Calculated properties

Calculations on a (10$\bar{1}$1) slab of rhombohedral Sn$_{4}$SbP$_{2}$ (R$\bar{3}$m) (10.5 Å thick film) with hybrid DFT (HSE06) (remark: doubtful: it includes the strain energy of another functional's geometry) yield a surface energy σ of 0.41 J m⁻².
Calculations on the (100) surface of MgAuZn2 (I4/mmm) (10.1 Å film) with r²SCAN+SOC yield a theoretical bandgap of 0.00 eV.